First-principles data

At the DD-RSH-CAM level, H on O's site in ferroelectric LiTaO3 in R3c shows a shortest H–Ta bond length, q = +1 of 2.04 angstrom, a displacement of H from the lattice site in charge state +1 of 0.07 angstrom, a shortest H–Ta bond length, q = 0 of 1.97 angstrom and a displacement of H from the lattice site in charge state 0 of 0.05 angstrom.